Calculated properties

r²SCAN+U run on V2TiCrRbO8 in Cm finished: formation energy from the elements = -2.59 eV/atom
r2SCAN run on CaPtIr2O6 in Cmmm finished: formation energy from the elements = -1.34 eV/atom
r²SCAN+rVV10 run on YTe2 in P4/nmm finished: formation energy from the elements = -1.38 eV/atom
HSE06+D3 run on Cu2SrSiTe4 in I-42m finished: formation energy from the elements = -0.53 eV/atom
r2SCAN run on CuNi2Sr2 in P-3m1 finished: formation energy from the elements = -0.05 eV/atom
r2SCAN run on Al4LaNaSi4 in C2/m finished: formation energy from the elements = -0.27 eV/atom
r2SCAN run on MgBiSbTeO8 in C2 finished: formation energy from the elements = -1.63 eV/atom
r2SCAN run on GaNi4Zr4Ge2P in I-42m finished: formation energy from the elements = -0.87 eV/atom
r2SCAN run on WGd6O12 in R-3 finished: formation energy from the elements = -3.52 eV/atom [observed: WGd6O12 (phase not stated): formation enthalpy = -6410.3 kJ/mol (298 K)]
r²SCAN+rVV10 run on MgRb2Br4 in I4/mmm finished: formation energy from the elements = -1.89 eV/atom
r2SCAN run on AlMg2F7 in C2/m finished: formation energy from the elements = -3.77 eV/atom
r2SCAN run on Ca2Fe2N3 in C2/m finished: formation energy from the elements = -0.73 eV/atom
r2SCAN run on MgBaGe in P4/nmm finished: formation energy from the elements = -0.63 eV/atom
r²SCAN+U run on TbBiV2W2O12 in P21 finished: formation energy from the elements = -2.50 eV/atom
r²SCAN+rVV10 run on MgBa3Te2S3 in P-62m finished: formation energy from the elements = -1.92 eV/atom
r²SCAN+rVV10 run on NbSnO4 in Cm finished: formation energy from the elements = -2.36 eV/atom